Simulation summary

Task: estimate the HSE06-D3(BJ)//r2SCAN+rVV10 result for the reaction Ga(CH3)3(g) + H* → Ga(CH3)2* + CH4(g) (exchange with a surface group; the two bonds swap partners) at a surface Ge atom on Ge(001)-(2×1):H (2.56 nm² cell) (remark: not checked against measurements).
Answer: surface reaction barrier from the adsorbed reactant, E_act 0.90 eV, E_TS relative to separated reactants 0.32 eV, ΔE‡_rev (adsorbed products) 1.80 eV and overall energy barrier including desorption (largest rise from any state to a later one) 0.90 eV

Task: estimate the r2SCAN+rVV10 result for the reaction Ta-N-H* + TaCl5 → Ta-N-TaCl4* + HCl (next cycle's ligand exchange; following N-H* + TaCl5 → N-TaCl4* + HCl and then N-TaCl4* + NH3 → N-TaCl3(NH2)* + HCl and then N-TaCl3(NH2)* + NH3 → N-TaCl2(NH2)2* + HCl and then N-TaCl2(NH2)2* + NH3 → N-TaCl(NH2)3* + HCl and then N-TaCl(NH2)3* + NH3 → N-Ta(NH2)4* + HCl; the grafted Ta is bonded to one NH of the surface) on β-Si3N4(0001) surface with 6.0 NH2/nm² and 6.0 NH/nm² (1.50 nm² cell) (remark: this method missed its lab check on barriers; a lower path may exist; the saddle may be that of another motion).
Answer: E(TS) − E(adsorbed reactants) 0.71 eV, TS energy relative to isolated reactants -1.42 eV, ΔE‡_rev (from an intermediate) 0.29 eV and overall energy barrier including desorption (largest rise from any state to a subsequent one) 1.12 eV

Task: estimate the rev-vdW-DF2//r2SCAN+rVV10 result for the reaction O-TiCl3* + H2O → O-TiCl2(OH)* + HCl (co-reactant's ligand exchange; following O-H* + TiCl4 → O-TiCl3* + HCl; the grafted Ti is bonded to one O and two OH of the surface) on hydroxylated Al2O3(0001) of the α phase, with 15.3 bridging OH groups per nm² (1.37 nm² cell) (remark: r2SCAN+rVV10 missed its lab check on barriers).
Answer: E(TS) − E(adsorbed reactants) 0.83 eV, TS energy relative to isolated reactants 0.08 eV, ΔE‡_rev (adsorbed products → TS) 0.44 eV and overall energy barrier including desorption (largest rise from any state to a subsequent one) 0.98 eV

Q: What does RPBE//r2SCAN+rVV10 give for the reaction O-GaCl2* + H2O → O-GaCl(OH)* + HCl (co-reactant's ligand exchange; following O-H* + GaCl3 → O-GaCl2* + HCl; the grafted Ga is bonded to one O and one OH of the surface) on hydroxylated wurtzite ZnO(0001) with 5.6 bridging OH/nm² (1.08 nm² cell) (remark: r2SCAN+rVV10 missed its lab check on barriers; the barrier may be largely the molecule's release from another site; the polar slab has an unscreened field; the products lie above the transition state; the reference surface relaxed to a lower form; the saddle covers only part of the step)?
A: The surface reaction barrier from the adsorbed reactant, E_act is 1.25 eV and the E_TS relative to separated reactants is 0.60 eV.

Q: What does ωB97M-V//r2SCAN+rVV10 give for the ligand transfer F* + SiF2Cl2 → Cl* + SiF3Cl, which hands Cl to a top Hf atom (originally bonded to 5 F and 3 O) on fluorinated monoclinic HfO2(-111), with 18.3 F per nm² (1.31 nm² cell) (remark: r2SCAN+rVV10 missed its lab check on barriers; the barrier may be largely the molecule's release from another site; the starting site has a lower form; the surface is metastable, as it has a lower form)?
A: The forward activation barrier starting from the adsorbed reactant is 1.08 eV, the transition state energy with respect to the separated reactants is 0.49 eV and the barrier for the reverse step, starting from the adsorbed products is 0.67 eV.

Q: What does rev-vdW-DF2//r2SCAN+rVV10 give for the reaction Sb(CH3)3(g) → Sb(CH3)2* + CH3* (dissociative adsorption; Sb(CH3)2 goes to the Sb atom and CH3 to the In atom) at two bonded surface atoms (bare In and bare Sb) on clean (110) face of InSb (1.80 nm² cell) (remark: r2SCAN+rVV10 missed its lab check on barriers)?
A: The surface reaction barrier from the adsorbed reactant, E_act is 1.60 eV, the E_TS relative to separated reactants is 0.82 eV and the backward reaction barrier is 1.51 eV.

Q: What does r2SCAN+rVV10 give for the reaction SiH3CH3(g) → SiH2CH3* + H* (dissociative adsorption; SiH2CH3 goes to the P atom and H to the Ge atom) at the two atoms of one dimer (bare Ge and bare P) on 2×1-reconstructed clean Ge(001) (2.56 nm² cell) (remark: this method missed its lab check on barriers)?
A: The surface reaction barrier from the adsorbed reactant, E_act is 0.42 eV, the E_TS relative to separated reactants is -0.02 eV and the backward reaction barrier is 1.44 eV.

Task: estimate the ωB97M-V//r2SCAN+rVV10 result for the etch step *Ti + *OH + HBr(g) → *Ti-Br + H2O(g) (HBr turning OH into H2O; once the site has reacted with 1 HBr) on unmodified anatase TiO2(001) (1.28 nm² cell) (remark: not checked against measurements; a barrierless path may exist; a higher saddle may lie on the way; no saddle was found; the surface is metastable, as it has a lower form).
Answer: barrier height measured from the initial state of the reaction path 1.05 eV